Simulation summary

OH on a-Si$_3$N$_4$ with 4.3 F and 4.3 NH per nm², not dissociated, surface concentration 0.86E14 cm-2 / rev-vdW-DF2//r²SCAN+rVV10 (remark: not checked against measurements; one small patch, and a learned potential made the glass; the surface is metastable, as it has a lower form; a bond of the surface opens) / adsorption energy (negative if bound) -3.24 eV
α-cristobalite SiO2(101) with 4.9 single silanols per nm², reaction O-Sb(NMe2)2* + O → O-Sb(NMe2)(NMeCH2)* + OH (hydrogen abstraction by a radical; following O-H* + Sb(NMe2)3 → O-Sb(NMe2)2* + HNMe2; the grafted Sb is bonded to one O of the surface), 1.63 nm² cell / r²SCAN+rVV10 / zero-point correction to the reaction energy (from the separated reactants to the separated products) -0.12 eV
near-interface V_Ga-3H complex at Al$_2$O$_3$ on GaN(0001), 0.8 Å from the Al$_2$O$_3$/Ga-face GaN(0001) interface (interface 1), on the GaN side / HISS (remark: one site in one model; a broken-symmetry spin state; not checked against measurements) / binding energy (positive if bound) relative to 3 free H atoms (charge 0 before and after) 14.29 eV
near-interface hydrogen interstitial in Al$_2$O$_3$/4H-SiC(0001), a-Al$_2$O$_3$ on 4H-SiC(000$\bar{1}$), C face, interface 2, 2.4 Å into the Al$_2$O$_3$, neighbours 1 O at q = +1, 2 Al at q = -1 / DFT-HSE06 (remark: one site in one model; one charge is only metastable; the H stays a proton, with its electrons on the stack's own atoms; its depth differs with its charge; this method missed its lab check) / transition level above valence band of amorphous Al2O3 (0/-1) 1.90 eV / transition level below conduction band of amorphous Al2O3 (0/-1) 3.54 eV
amorphous HfO2 on amorphous Al2O3, Al atom (bonded to 5 O at 1.80 to 2.00 Å; 2.6 Å from the defect's centre; 3.3 Å into the amorphous Al2O3 from the interface) at an O vacancy (charge +2; 3.1 Å into the amorphous Al2O3 from the interface) in a stack / DFT-HSE06 (remark: one small model of the interface; atoms move off their sites; the defect has rebonded away from its first site) / intrinsic-atomic-orbital (IAO) charge of Al (ground state) 1.34 e
zinc-blende GaP (F$\bar{4}$3m), N-for-P substitution adjacent to a Zn-for-Ga substitution ($\mathrm{N_{P}}$–$\mathrm{Zn_{Ga}}$), charge -1, C3v symmetry, atom: the defect's N, with 3 Ga and 1 Zn as neighbours / DFT-r2SCAN / on-site force constant (stiffest axis, with all other atoms held) 13.2 eV/Å² / on-site force constant (middle axis, with all other atoms held) 13.2 eV/Å² / on-site force constant (softest axis, with all other atoms held) 9.24 eV/Å²
F-covered Rh(100) at a coverage of 0.9 F atoms/nm², starting from the clean surface, surface unit cell of 1.15 nm² / r²SCAN+rVV10 (remark: from a provisional projection; its electronic state is in doubt) / mean F-Rh ICOHP (added F bonded to 2 Rh) -2.03 eV / mean F-Rh bond order ICOBI (added F bonded to 2 Rh) 0.24
monoclinic HfO$_2$ (P2$_1$/c), N-for-O substitution adjacent to an O vacancy defect ($\mathrm{N_{O}}$–$\mathrm{Vac_{O}}$), O sites: CN = 3 to Hf, d$_{avg}$ = 2.08 Å, and CN = 3 to Hf, d$_{avg}$ = 2.08 Å, M = 0 μB (q = +3), 1 μB (q = +2), metastable at q = +3 / HISS (remark: a lower electronic state was found; one charge is never the lowest (negative U); the carrier changes its orbital on the way; one vibration describes it poorly; from an extrapolated curve; such barriers missed their lab check, and real ones can be far lower) / classical capture barrier from the configuration-coordinate curves (electron capture at charge +3) 0.00 eV
amorphous ternary oxide containing gallium and zinc in a mole ratio of 1 to 2, Ga atom (bonded to 4 O; 3.79 Å from the defect) at interstitial H (charge -1; as H on metal; nearest metals Ga at 1.5 Å, Ga at 2.6 Å, Zn at 2.9 Å, Zn at 3.0 Å and Ga at 3.1 Å) / DFT-r2SCAN (remark: not checked against measurements; a learned potential made the glass; usually not the lowest form at this charge; includes a lasting rearrangement of the glass; without the cell's charged background, about 0.2 eV higher per unit of positive charge; with the core hole its sign may differ) / initial-state Ga 1s binding-energy shift (relative to its element's mean in the defect-free film) 0.03 eV / initial-state Ga 1s binding-energy shift (relative to the same atom without the defect) 0.12 eV
CH$_4$ on the fluorinated hexagonal La$_2$O$_3$(0001) surface (F coverage 15.0 per nm²), not dissociated, surface concentration 0.83E14 cm-2 / r²SCAN+rVV10 (remark: one of several forms of this termination; the surface is metastable, as it has a lower form) / deformation energy of the surface 0.02 eV / deformation energy of the adsorbate 0.01 eV / interaction energy of the deformed adsorbate and surface -0.26 eV / nonlocal dispersion term of the adsorption energy -0.10 eV / zero-point energy change on adsorption 0.04 eV / highest harmonic wavenumber of the adsorbate 3148 cm-1
BN (P6$_3$mc), B4 structure, tensile axis ∥ [2$\bar{1}$$\bar{1}$0], uniaxial stress state / RPBE (remark: past the first instability in r2SCAN) / true tensile stress (at 17.5% tensile strain) 83.0 GPa / true tensile stress (at 20% tensile strain) 85.6 GPa / true tensile stress (at 22.5% tensile strain) 86.3 GPa / true tensile stress (at 25% tensile strain) 85.6 GPa / true tensile stress (at 27.5% tensile strain) 83.2 GPa
*HCOOH → *COOH + *H on (CH$_3$)$_3$CN*-precovered Mo(110), 1.7 (CH$_3$)$_3$CN* nm⁻², 1.75 nm² surface supercell / harmonic transition-state theory on r²SCAN+rVV10//rev-vdW-DF2 (remark: the same calculation in rev-vdW-DF2 missed its lab check on clean surfaces' barriers; any barrier to entering the layer is left out) / log10 of the reaction probability per collision from the gas (300 °C, if the layer doesn't block it) 0.0